When a (100) slab of MgZnO2 (magnesium zinc oxide) [Pmmn] (4.5 Å slab) is calculated with DFT-PBEsol, the mean distance to the nearest neighbour is 2.067 Å, the distance between the film's outermost nuclei is 2.938 Å and the shortest distance between two atoms is 2.049 Å.

When a (110) slab of Ta4Ru intermetallic [I4/m] (10.2 Å slab) is calculated with DFT-r2SCAN, the mean distance to the nearest neighbour is 2.718 Å, the distance between the film's outermost nuclei is 8.828 Å and the shortest distance between two atoms is 2.619 Å.

When a (100) slab of RbAgO2 (rubidium silver oxide) [Cmcm] (4.6 Å slab) is calculated with DFT-HSE06, the mean distance to the nearest neighbour is 2.155 Å, the distance between the film's outermost nuclei is 2.757 Å and the shortest distance between two atoms is 1.976 Å.

When a (11-20) slab of BaAuO2 (barium gold oxide) [R-3m] (10.4 Å slab) is calculated with DFT-r2SCAN, the mean distance to the nearest neighbour is 2.086 Å, the distance between the film's outermost nuclei is 8.242 Å and the shortest distance between two atoms is 1.889 Å.

We ran DFT-r2SCAN on a (10-10) slab of Ca3PtGa3Sn2 intermetallic [P-62m] (6.2 Å slab) and found that its mean distance to the nearest neighbour is 2.807 Å, its distance between the film's outermost nuclei is 5.024 Å and its shortest distance between two atoms is 2.662 Å.

We ran DFT-r2SCAN on Ga4BAs3Sb2 (11-20) [R3m] (4.0 Å slab) and found that its mean distance to the nearest neighbour is 2.339 Å, its distance between the film's outermost nuclei is 2.937 Å and its shortest distance between two atoms is 2.190 Å.

When the (001) surface of Sc5SbTe4 [I4/m] (8.7 Å film) is calculated with DFT-r2SCAN, the mean distance to the nearest neighbour is 2.840 Å, the distance between the film's outermost nuclei is 6.268 Å and the shortest distance between two atoms is 2.722 Å.

When a (001) slab of CsBeF3 (cesium beryllium fluoride) [P212121] (12.9 Å slab) is calculated with DFT-PBEsol, the mean distance to the nearest neighbour is 1.817 Å, the distance between the film's outermost nuclei is 10.43 Å and the shortest distance between two atoms is 1.510 Å.

When a (10-10) slab of TiMoN2 (titanium molybdenum nitride) [P-3m1] (9.8 Å slab) is calculated with DFT-r2SCAN, the mean distance to the nearest neighbour is 2.081 Å, the distance between the film's outermost nuclei is 8.708 Å and the shortest distance between two atoms is 1.963 Å.

When a (0001) slab of Pt2Au intermetallic [P-3m1] (7.0 Å slab) is calculated with DFT-r2SCAN, the mean distance to the nearest neighbour is 2.803 Å, the distance between the film's outermost nuclei is 4.779 Å and the shortest distance between two atoms is 2.803 Å.

We ran DFT-PBEsol on a (100) slab of Ga4AlAs5 (gallium aluminum arsenide) [I-4] (4.5 Å slab) and found that its mean distance to the nearest neighbour is 2.471 Å, its distance between the film's outermost nuclei is 3.890 Å and its shortest distance between two atoms is 2.426 Å.

We ran DFT-r2SCAN on the (11-20) surface of Ga2PSb [P3m1] (8.1 Å film) and found that its mean distance to the nearest neighbour is 2.432 Å, its distance between the film's outermost nuclei is 7.162 Å and its shortest distance between two atoms is 2.281 Å.

When a (101) slab of BaScSi (barium scandium silicide) [P4/nmm] (8.0 Å slab) is calculated with DFT-r2SCAN, the mean distance to the nearest neighbour is 2.909 Å, the distance between the film's outermost nuclei is 6.949 Å and the shortest distance between two atoms is 2.645 Å.

When a (100) slab of Ta4Co5 intermetallic [I4/mmm] (12.0 Å slab) is calculated with DFT-PBEsol, the mean distance to the nearest neighbour is 2.476 Å, the distance between the film's outermost nuclei is 11.02 Å and the shortest distance between two atoms is 2.436 Å.

We ran DFT-PBEsol on a (010) slab of FeSb2 (iron diantimonide) [Pnnm] (12.9 Å slab) (remark: doubtful) and found that its mean distance to the nearest neighbour is 2.523 Å, its distance between the film's outermost nuclei is 11.71 Å and its shortest distance between two atoms is 2.508 Å.

When a (110) slab of Ti3Ru intermetallic [Fm-3m] (4.4 Å slab) is calculated with DFT-r2SCAN, the mean distance to the nearest neighbour is 2.543 Å, the distance between the film's outermost nuclei is 2.727 Å and the shortest distance between two atoms is 2.454 Å.